Computed values

One impact of a neutral 15 eV Ar atom on rearranged form of amorphous SiO2 with F (incident along the normal, aimed at a point 0.1 Å from the highest Si atom, on a line that passes 0.89 Å from F 0.8 Å above the top and 0.10 Å from Si 0.4 Å below the top, slab at 0 K) was studied in r²SCAN molecular dynamics (remark: the total energy wasn't well conserved; one trajectory, not a mean; a learned potential made the glass), where its max. recoil KE of any O slab atom equals 1.02 eV, its max. recoil KE of any Si slab atom equals 1.08 eV and its max. recoil KE of any F slab atom equals 6.76 eV.